DFT results

Crystal	Symmetry	Case	Functional	Remark	Result
hexagonal boron nitride	-	bromine interstitial migration, singly negative	RPA+ on HSE06's orbitals	this method missed its lab check	migration barrier (within the (0 0 1) plane) 0.18 eV
rhombohedral yttrium oxyfluoride	R-3m	arsenic interstitial migration, singly negative	r2SCAN	The lowest form's or the saddle's largest moves, in the smaller cell and then in HSE06, add up to over 0.8 Å, so HSE06's value is less sure	migration barrier (in all three dimensions) 1.00 eV
garnet Y3Al5O12	Ia-3d	palladium interstitial migration, doubly positive	r2SCAN	-	migration barrier (in all three dimensions) 0.92 eV
θ-aluminum oxide	C2/m	chlorine interstitial migration, singly negative	r2SCAN	-	migration barrier (along [0 1 0]) 0.46 eV; upper bound on the migration barrier (within the (2 0 1) plane) 3.35 eV; upper bound on the migration barrier (in all three dimensions) 3.45 eV
4H-silicon carbide	-	nitrogen interstitial migration, singly negative	r2SCAN	this method missed its lab check	migration barrier (within the (0 0 1) plane) 2.48 eV
polar orthorhombic hafnia	Pca2_1	arsenic interstitial migration, singly negative	HSE06	-	migration barrier (along [1 0 0]) 0.61 eV
SnO2	P42/mnm	Mn migration by the interstitial mechanism, rutile, charge +3, unpaired electrons: 4	r2SCAN	-	migration barrier (along [0 0 1]) 0.65 eV; upper bound on the migration barrier (in all three dimensions) 1.83 eV
tetragonal STO	I4/mcm	tungsten interstitial migration, net charge +6	r2SCAN	In r2SCAN a form with the displaced host atom further from the guest, or the host further rearranged, lies up to 0.1 eV below the lowest compact form	migration barrier (in all three dimensions) 3.79 eV
ordered crystalline IGZO	P2/m	zirconium interstitial migration, net charge +4	HSE06	In r2SCAN a form with the displaced host atom further from the guest, or the host further rearranged, lies up to 0.9 eV below the lowest compact form	migration barrier (along [0 1 0]) 1.61 eV
GaAs	-	S migration by the vacancy mechanism, zinc-blende, on As's site, paired with a vacancy of As, charge -2	r2SCAN	this method missed its lab check	migration barrier (in all three dimensions) 3.12 eV
bulk 2H-molybdenum disulphide	-	sulfur-vacancy-assisted migration of sulfur-site nitrogen, singly negative, unpaired electrons: 2	HSE06	this method missed its lab check	migration barrier (within the (0 0 1) plane) 2.69 eV
wurtzite beryllia	-	chlorine interstitial migration, singly negative	RPA+ on r²SCAN's orbitals	this method missed its lab check	migration barrier (in all three dimensions) 2.06 eV